DFT results

Formula, Space group, Functional, Remark, net magnetic moment μ [Bohr magnetons per atom]
orthorhombic cobalt diselenide, "Pnnm, #58", r2SCAN meta-GGA, -, 0.33
niobium(III) nitride, "P-62m, #189", r2SCAN meta-GGA, -, 0.00
LiMgTi4V2N8, C222, DFT (PBEsol), -, 0.00
intermetallic Cr3Ni3Pd, "I4/mmm, #139", r2SCAN meta-GGA, the magnetic order is undecided, 0.11
Ag2MgO2 (silver magnesium oxide), "Ibam, #72", r2SCAN meta-GGA, -, 0.00
Ti2RuSi (titanium ruthenium silicide), "Cm, #8", r2SCAN meta-GGA, -, 0.01
chlorocyanogen, "Pmmn, #59", HSE06+D3, -, 0.00
Ti3MoN5, P-6m2, r2SCAN meta-GGA, -, 0.00